Computed values

Ca3Y2LuRh6 (#65) by PET-OMAD-S (machine-learned potential) → volume per atom 19 Å³/atom
YW2Si2C (#123) by rSCAN → formation energy from the elements -0.4 eV atom⁻¹